Calculated properties

Crystal & Symmetry & Case & Theory & Density of states within about 0.2 eV of the Fermi level [states/eV per atom] \\
\hline
Ge2LaLi & Pnma, no. 62 & (001) surface, 16.2 Å thick layer & r2SCAN+SOC & 0.228 \\
AlGeSc & P4/nmm, no. 129 & (100) surface, 15.4 Å thick layer & HISS & 0.400 \\
AgAu5 & Cmmm, no. 65 & (010) surface, 12.4 Å thick layer & DFT-HSE06 & 0.252 \\
ScPtSn & P63mc & (10-10) surface, 7.8 Å film & DFT-HSE06 & 0.511 \\
CoPdY4 & C2/c, no. 15 & (001) surface, 5.1 Å thick layer & r2SCAN+rVV10 & 0.786 \\
CMoS & Cmc2_1, no. 36 & (010) surface, 5.0 Å thick layer & DFT-r2SCAN & 0.270 \\
AlGeNi & F-43m, no. 216 & (110) surface, 3.9 Å thick layer & HSEsol & 0.307 \\
GeTiZr & I4/mmm, no. 139 & (001) surface, 7.4 Å thick layer & DFT-r2SCAN & 1.130 \\